First-principles data

r2SCAN predicts that La$_{2}$YBiSb in #26 has a volume per atom of 32.7 A^3/atom.